Simulation summary

Compound; Case; Theory; Remark; Result
Ru(0001) under a methylated silica monolayer that faces it with 4 hydroxyl groups per Si8O12 cell; model of a low-dielectric-constant material; r2SCAN+rVV10; "not checked against measurements; an idealized interface"; adhesion energy 0.39 J m-2
alpha-quartz SiO2; vanadium substitutional on silicon, charge 0, spin 1/2, about C2 symmetry, nucleus: V with 4 O at 1.76 to 1.77 Å, part of the defect and with the most spin; r2SCAN on HSE06 geometries; -; N↑ − N↓ in the atom's Voronoi cell 0.918 electrons